Simulation summary

Formula; Functional; Birefringence in HSE06; Refractive index in HSE06
alpha-bismuth tetratitanate; HSE06, on the structure from r²SCAN+rVV10, of the electrons alone, at long wavelengths; 0.115; 2.348